Computed values

| compound | space group | case | functional | result | experiment |
|---|---|---|---|---|---|
| CdAs2 | I4122 | -1.5% uniaxial strain along [110] | HSE06 hybrid DFT | lattice parameter along the a axis 8.001 Å; c 4.732 Å; crystal density 5.750 g cm⁻³; avg. NN distance r<sub>NN</sub> 2.528 Å; minimum first-shell distance around As 2.432 Å; longest As–neighbour distance in the first coordination sphere 2.726 Å | unstrained CdAs2 (I4122): density 5.8 g/cm³ (directly measured); unstrained CdAs2 (tetragonal, I4122): a = 7.954, c = 4.678 Å (300 K) |
| cubic SnMg<sub>4</sub>GeO<sub>8</sub> | #216 | - | HLE16 | mean clamped-ion dielectric constant 3.029; directionally averaged long-wavelength refractive index 1.740; n<sub>e</sub> − n<sub>o</sub> 0.000 | - |
| rhombohedral zinc hafnium oxide (ZnHfO<sub>3</sub>) | #161 | - | r2SCAN+D3(BJ) | hole conductivity effective mass (directional harmonic mean) 2.806 m_e | - |
| Ta2SiC | Immm | - | HSE06 hybrid DFT | lowest ω<sub>opt</sub>(Γ) (< 0 if imaginary) 91.70 cm^-1 | - |